## monoclinic In₂Cu₂Te₃S (space group #5)
r2SCAN meta-GGA results
energy of mixing from CuInS2 and CuInTe2 in the I-42d structure: 21.64 meV/atom